compound & symmetry & method & electronic contribution to the dielectric constant from r2SCAN \\
\hline
monoclinic Li3NaO4Rb4 & Cm, no. 8 & r2SCAN & 3.07 \\
hexagonal cesium magnesium chloride (CsMgCl3) & P6_3/mmc, no. 194 & r2SCAN & 2.69 \\
orthorhombic GeIn2N4Zn & Pna2_1, no. 33 & r2SCAN & 6.93 \\
triclinic Ga5V4O16(PO4)·H2O & P1, no. 1 & r2SCAN & 2.78 \\
orthorhombic SSe2Sn3 & Pnma, no. 62 & r2SCAN & 14.16 \\
monoclinic Cu2Se2SiTe2Zn & C2, no. 5 & r2SCAN & 9.77 \\
sulvanite-type copper vanadium telluride & - & r2SCAN & 10.09 \\
monoclinic BaBiInO6W & P2_1/m, no. 11 & r2SCAN & 5.86 \\